Computed values

| formula | symmetry | system | theory | result |
|---|---|---|---|---|
| BeCdSn₂As₄ | I4̄ | - | PBEsol | G_H 31.19 GPa; Young's modulus (Voigt–Reuss–Hill average) 79.82 GPa; c11 86.71 GPa; c12 47.06 GPa; c13 46.03 GPa; c33 91.16 GPa |
| HfRu₂B₂ | I4/mmm | at 8 GPa | r2SCAN-L | density of states N(E) averaged over approximately E_F ± 0.2 eV 0.602 states/eV per atom |
| BeCdSSe | P3m1 | - | PBEsol+D3(BJ) | hole eff. mass (directional harmonic avg.) 0.342 mₑ |
| Zn2PS4 | I-42m | - | mBEEF | computed energy gap 0.00 eV |